Calculated properties

Calculations on TiHfSe6 (No. 6) (on the lattice of HfTiS6) with rVV10 yield a computed Eg of 0.00 eV. With HSE06 hybrid DFT, we obtain for IrRhZnSn (F-43m) (on the lattice of IrRhZnGa) a computed Eg of 0.00 eV. Calculations on RuZrHf2N4 (No. 187) with HSE06 hybrid DFT yield a computed Eg of 0.00 eV. With r2SCAN meta-GGA, we obtain for PbPd2Mn (No. 225) (+2.4% biaxial strain in the (001) plane) a computed Eg of 0.00 eV. Calculations on TlYSSe (No. 187) (-2.4% uniaxial strain along [0001]) with r2SCAN meta-GGA yield a computed Eg of 1.50 eV. Calculations on AlScPAs (No. 160) with r2SCAN+D3(BJ)-ATM yield a computed Eg of 1.23 eV. With HSE06 hybrid DFT, we obtain for SrRhSn (P4/nmm) (+3% uniaxial strain along [110], other dimensions held) a computed Eg of 0.00 eV. With DFT (PBEsol), we obtain for BiZrZn (No. 129) a computed Eg of 0.00 eV. With HSE06+D3, we obtain for PNO2F6 (No. 12) (at 2 GPa) a computed Eg of 5.92 eV. Calculations on Al2Pt2LaB (No. 123) with HISS yield a computed Eg of 0.00 eV. Calculations on PdNiGe (P4/nmm) (+1.5% biaxial strain in the (110) plane) with HSE06 hybrid DFT yield a computed Eg of 0.00 eV. Calculations on LuGeNO2 (No. 74) with AM05 yield a computed Eg of 1.70 eV. With HSE06 hybrid DFT, we obtain for In5CoLa (No. 123) a computed Eg of 0.00 eV. With evGW0@PBEsol, we obtain for Al4GaAs4P (No. 119) a computed Eg of 1.81 eV. Calculations on Al8LaZn3 (No. 156) with HSE06 hybrid DFT yield a computed Eg of 0.00 eV. Calculations on B6N5Sb (No. 25) with DFT-LDA yield a computed Eg of 0.00 eV. With SCAN, we obtain for MgSr2S3 (No. 164) a computed Eg of 2.93 eV. Calculations on TiHfGe2O8 (No. 47) with r2SCAN+rVV10 yield a computed Eg of 1.77 eV. Calculations on Ca3P2O8 (No. 12) with HSE06 hybrid DFT yield a computed Eg of 7.48 eV. Calculations on FeCr2S4 (C2/m) (at 3 GPa) with HSE03 yield a computed Eg of 0.00 eV. Calculations on Rh3Al (I4/mmm) (on the lattice of Ag3Al) with MS-PBEl yield a computed Eg of 0.00 eV. With HSE06 hybrid DFT, we obtain for SnCdCu2S2TeSe (No. 1) a computed Eg of 0.88 eV. Calculations on AlGaBP3 (No. 44) with MN15-L yield a computed Eg of 1.19 eV. With HSE06+D3, we obtain for 2H-SnS2 (No. 164) (+2.25% shear strain between [0001] and [11-20]) a computed Eg of 2.47 eV. Experiment gives SnS2 (P-3m1) a band gap of 2.1 eV (n-type).